Simulation summary

We ran r2SCAN on a germanium atom occupying a titanium lattice site (Ge_Ti) (next to 10 Pd and 4 Ti) in Pd5Ti3 (P4/mmm) (1-in-12 replacement) and found that its N(E) within ~0.4 eV of E_F is 0.749 states/eV per atom.